Q: What does LDA give for anion-doped polar o-HfO2 with 3.12% of the anion sites occupied by N and 1.56% of the O sites vacant as charge compensation ((001) film at 0% biaxial strain, Hf32O61N2 cell, single domain, axis 1 the long one and 3 along the polarization as counted from fluorite) (remark: not checked against measurements)?
A: The 33 component of the piezoelectric stress tensor e is -1.17 C m⁻², the 31 component of the piezoelectric stress tensor e is -1.06 C m⁻², the 32 component of the piezoelectric stress tensor e is -1.20 C m⁻², the 15 component of the piezoelectric stress tensor e is -0.11 C m⁻² and the 24 component of the piezoelectric stress tensor e is 0.68 C m⁻².